When the gas-phase ion-pair formation e⁻ + AlMe3(PH3) → AlMe2(PH3)⁺ + CH3⁻ + e⁻ is calculated with PBE0-D3(BJ)//ωB97X-D3(BJ) (remark: not checked against measurements), the thermochemical threshold energy at 0 K is 8.74 eV. When the (Hᵢ + Ti_Hf) complex in monoclinic hafnium oxide (charge 0, spin 1/2, about C1 symmetry, nucleus: Hf with 7 O at 2.06 to 2.25 Å, 3.32 Å from the atom with the most spin) is calculated with HSE06 (remark: hardly checked against measurements for such a metal; the isotropic part lacks core polarization), the isotropic ¹⁷⁷Hf hyperfine coupling a is 9.30 MHz and the axial ¹⁷⁷Hf hyperfine coupling b (A∥ = a + 2b) is -0.23 MHz. We ran HSE06 on r²SCAN+rVV10 geometries on substitutional Gd_Hf defect at the (010) 180° domain wall of Pca2_1 Hf₀.₅Zr₀.₅O₂ (tetragonal pattern preserved, polar layers aligned, layered cation ordering alternating along c, charge state -1, defect at (0, 0, 0) in the nonpolar parent cell, one defect per 53 Å² of wall area, wall motion with O remaining inside its cation tetrahedron) (remark: not checked against measurements) and found that its barrier for the same area of wall without the defect is 0.145 eV. We ran harmonic transition-state theory on rev-vdW-DF2 on the dissociation of adsorbed CoI into adsorbed Co and I on Si-terminated CoSi₂(111) (remark: this method missed its lab check on barriers) and found that its log10 of the forward rate constant in s⁻¹ (200 °C) is 8.5, its log10 of the forward rate constant in s⁻¹ (300 °C) is 9.1, its log10 of the forward rate constant in s⁻¹ (400 °C) is 9.6 and its log10 of the backward rate constant in s⁻¹ (300 °C, per site at unit coverages) is 8.7. We ran LAK on r²SCAN geometries on an O atom (bonded to 1 In, 1 Ga and 1 Zn at 1.81 to 2.13 Å) in InGaZnO₄ (amorphous) (quenched structure 4, no defects) (remark: such values missed their lab check; a learned potential made the glass) and found that its quadrupole coupling C_Q of ¹⁷O is 3.68 MHz. We ran LDA on a parallel bilayer of PtS2 on HfS2 in AbC AbC stacking (sites lettered from the bottom, anions in capitals, strained to a common lattice) (remark: not checked against measurements) and found that its interlayer spacing between the facing atomic planes is 2.647 Å, its electrostatic potential step (vacuum above minus below) is -144.1 mV, its interlayer shear mode of rigid layers is 24.1 cm-1 and its interlayer breathing mode of rigid layers is 34.7 cm-1. We ran PBE0-D3(BJ)//ωB97X-D3(BJ) on the gas-phase dissociation PO(OMe) → PO + OCH3 (remark: not checked against measurements) and found that its bond dissociation energy at 0 K is 4.14 eV. When gaseous Co(CO)2(PH3) (name: dicarbonyl(phosphine)cobalt) is calculated with ωB97M-V//ωB97X-D3(BJ) (remark: not checked against measurements), the adiabatic ionization energy is 6.16 eV. We ran PBE0-D3(BJ)//ωB97X-D3(BJ) on the electron-induced dipolar dissociation of gaseous NbO₂F into F⁻ and NbO₂⁺ (remark: not checked against measurements) and found that its thermochemical threshold energy at 0 K is 10.62 eV. We ran r2SCAN on a threefold-coordinated Si atom (O_3≡Si•) near the interface of SiO₂ on polar 4H-SiC faces (4.6 Å into the amorphous SiO₂ from interface 1, the Si face (0001) of 4H-SiC against SiO₂) (remark: one site in one model; one charge is only metastable; the same calculation in HSE06 missed its lab check) and found that its transition level above valence band of 4H-SiC (0/-1) is 2.72 eV. When Cu atom occupying the B lattice site of a freestanding h-BN single layer is calculated with HSE06 (remark: such sites, shapes and spins missed their lab check), the net spin moment (charge 0) is 2 μB, the distance from the Cu atom to its nearest neighbour, N (charge 0) is 1.81 Å, the Bader charge of the Cu atom (charge 0) is 1.05 e, the net spin moment (charge -1) is 1 μB, the distance from the Cu atom to its nearest neighbour, N (charge -1) is 1.82 Å and the Bader charge of the Cu atom (charge -1) is 0.98 e. We ran DD-r²SCAN on the point defect Auᵢ in alpha-alumina (M_tot = 0 μ_B at q = +1, M_tot = 1 μ_B at q = 0, metastable state at q = 0) (remark: one charge is never the lowest (negative U); it has rearranged away from the named sites; from an extrapolated curve; such barriers missed their lab check, and real ones can be far lower) and found that its classical capture barrier from the configuration-coordinate curves (electron capture at charge +1) is 0.01 eV and its Marcus capture barrier (electron capture at charge +1) is 0.00 eV.